{"compound": "silicon diffusing along a symmetric Σ3 (111)[1-10] tilt boundary in FCC aluminum", "method": "PBEsol", "remark": "the same calculation in r2SCAN missed its lab check", "vacancy-mediated migration barrier of substitutional Si on Al sites along [1-10], as an Si–vacancy pair [eV]": 0.53, "vacancy-mediated migration barrier of substitutional Si on Al sites along [11-2], as an Si–vacancy pair [eV]": 0.53, "diffusion barrier of the Si interstitial or interstitialcy along [1-10] [eV]": 0.20, "diffusion barrier of the Si interstitial or interstitialcy along [11-2] [eV]": 0.20}